DFT results

Ba3Pd7In2, thin (100)-oriented layer, film thickness ~14 Å, plane indexed on the ordered lattice, Ga replacing the outermost In atoms / v2-sregTM (remark: doubtful: a label or description may not fit the structure that was computed) / WF 3.4 eV
(100)-oriented PdZn3 surface [I4/mmm, tetragonal], t_film = 3.7 Å / LDA / WF 4.6 eV
(100)-oriented SrRh2As2 surface [P21/c, monoclinic], t_film = 8.4 Å / HSE06 / WF 4.1 eV
(100)-oriented YTiIr2Al surface [I-4m2, tetragonal], t_film = 8.0 Å / SOGGA / WF 3.8 eV
(110)-oriented Sr3In4Ge2 surface [C2/m, monoclinic], t_film = 17.2 Å / r²SCAN / WF 3.4 eV
(110)-oriented HfTaC2 surface [P4/nmm, tetragonal], t_film = 11.3 Å / HSE06 / WF 3.4 eV
ZrTi3S4Se4, sheet / PBEsol / WF 5.4 eV
(100)-oriented Nb2RuSi2 surface [P4/mbm, tetragonal], t_film = 6.1 Å / r²SCAN / WF 4.4 eV
(001)-oriented SrAuSn2 surface [Cmcm, orthorhombic], t_film = 4.6 Å / r²SCAN / WF 3.9 eV
Sc3Se, thin (001)-oriented layer, thickness ~8 Å, In replacing the outermost Sc atoms / AM05 / WF 3.6 eV
SnSeTe, substitutional indium on the tin site (InSn) in a sheet, 1 in every 8 substituted / r²SCAN+rVV10 (remark: doubtful) / WF 5.6 eV
(10-10)-oriented CoAl5 surface [P-3m1, trigonal], t_film = 4.9 Å / PBEsol / WF 4.3 eV
(100)-oriented ZrNi2Si2 surface [P4/nmm, tetragonal], t_film = 3.8 Å / r²SCAN / WF 4.5 eV
(110)-oriented Co5InAl4 surface [P4/mmm, tetragonal], t_film = 8.0 Å / HSE06 / WF 4.6 eV
(010)-oriented YRhGa surface [Pnma, orthorhombic], t_film = 8.5 Å / r²SCAN+SOC / WF 3.8 eV
(010)-oriented WPt5 surface [Cmmm, orthorhombic], t_film = 11.7 Å / PBEsol / WF 5.2 eV
(10-10)-oriented ScZrIn surface [P63/mmc, hexagonal], t_film = 17.3 Å / PBEsol / WF 3.7 eV
(11-20)-oriented WC-type HfS surface, t_film = 8.4 Å / r²SCAN / WF 3.6 eV
Ni4Zn [I4/m], (110) surface, 11.8 Å film / optPBE-vdW / WF 4.7 eV
(001)-oriented Au2Ag3 surface [Immm, orthorhombic], t_film = 21.5 Å / r²SCAN / WF 4.0 eV
Sc2TeSe [P-6m2], (11-20) surface, 5.8 Å film / PBEsol / WF 3.3 eV
LaPd2Ga [R-3m], (11-20) surface, 4.4 Å film / r²SCAN / WF 3.7 eV
(110)-oriented TiRuRhZn surface [P4mm, tetragonal], t_film = 4.3 Å / LDA / WF 4.6 eV
(10-10)-oriented WRu5 surface [P-62m, hexagonal], t_film = 4.1 Å / HSE12s / WF 4.4 eV